Calculated properties

| compound | space group | case | theory | remark | D(E) averaged from about 0.2 eV below to about 0.2 eV above EF [states/eV per atom] |
|---|---|---|---|---|---|
| InSnSb2 | R-3m | - | GGA-PBEsol | doubtful | 0.514 |
| Sc4In2C | I4/mmm, No. 139 | - | HSE | - | 0.557 |
| YTi2N3 | I4/mmm, No. 139 | on the lattice of YZr2N3 | r2SCAN+SOC | - | 0.445 |
| TaZrCrMo3 | R3m | on the lattice of HfZrCrMo3 | GGA-PBEsol | - | 0.683 |